[rev-vdW-DF2] MoSe2 (5 ML, layer sequence AbA CaC AbA CaC AbA), registry given bottom first, anions in caps (remark: not checked against measurements): a (fixed at the monolayer value) = 3.294 Å, E_b per interface = 22.59 meV/Å², dipole potential step (upper vacuum relative to lower vacuum) = 0.0 mV, 2D sheet polarization normal to the plane (positive toward the top) = 0.000 pC/m
[LAK on r²SCAN geometries] amorphous 5:1:3 indium-gallium-zinc oxide, O atom (bonded to 4 In; 3.15 Å from the defect) at an O vacancy holding two H (charge 0; as two H on metals; the missing O was bonded to 3 In and 1 Zn; nearest metals In at 2.0 Å, In at 2.5 Å, Zn at 2.5 Å, In at 2.7 Å and In at 2.8 Å) (remark: such values missed their lab check; a learned potential made the glass; includes a lasting rearrangement of the glass): C_Q (e²qQ/h) of ¹⁷O = 3.37 MHz
[B2GP-PLYP-D3(BJ)//ωB97X-D3(BJ)] Sn(NH2)3 + H⁺ + 2e⁻ channel in the electron ionization of gas-phase SnH(NH2)3 (remark: not checked against measurements): thermochemical threshold at 0 K = 16.46 eV
[r²SCAN] argutite (germanium dioxide), (F_O + V_Ge) complex, charge -3, atom: O with 2 Ge at 1.75 to 1.76 Å, 2.0 Å from the defect: O Bader charge q (ground state) = -1.27 e, change in O Bader charge relative to the perfect crystal = 0.02 e